- strontium praseodymium telluride (SrPr3Te4) (Pm-3m): r2SCAN volume 33.8 Å3/atom
- Hf6InSb (Pm-3): r2SCAN rigidity modulus 44 GPa, Young's modulus of elasticity 117 GPa
- Zr3Zn intermetallic (P4/mmm): r2SCAN enthalpy of formation -0.13 eV atom⁻¹
- Na3CaFe2P3O12 (R-3c): r²SCAN+U K0 106 GPa
- molybdenum nickel boride (Mo3NiB3) (Cmcm): r2SCAN K0 319 GPa
- potassium magnesium bismuth selenide (KMg2BiSe) (P21/c): HSE06 calculated direct band gap 1.76 eV
- vanadium tungsten boride (VW2B6) (R-3m): r2SCAN rigidity modulus 243 GPa, Young's modulus of elasticity 582 GPa
- TlTbTe2 (R-3m): a thermal average over PBEsol's bands (fitted to HSE06's) electron conductivity effective mass (HSE06) 0.876 m_0
- scandium nickel silicide (Sc3Ni2Si7) (Cmmm): PBEsol volume 14.7 Å3/atom
- (102)-oriented defect chalcopyrite Al2HgTe4 surface: r²SCAN+rVV10 E_surf 0.51 J/m²
- Sc3HfN3 (I-43m): r2SCAN enthalpy of formation -1.84 eV atom⁻¹
- zinc beryllium sulfide (ZnBeS2) (P-4m2), temperature: 300, grain: 20: Boltzmann equation in r²SCAN κl,avg (300 K, phonon BTE, r2SCAN) 27.65 W/(m K), lowest directional κL at 300 K (r2SCAN, phonon BTE) 20.79 W/(m K), ratio of maximum to minimum directional lattice thermal conductivity at 300 K from the Boltzmann transport equation with the r2SCAN functional 1.49, ⟨Γ/ω⟩ (phonon BTE, r2SCAN, 300 K) 0.61 %, fractional contribution of intermode tunnelling to κph at T = 300 K from the phonon Boltzmann equation in r2SCAN 0.26 %, isotropically averaged lattice contribution to the thermal conductivity for a crystallite size of 20 nm at 300 K (DFT, r2SCAN) 6.3 W/(m K)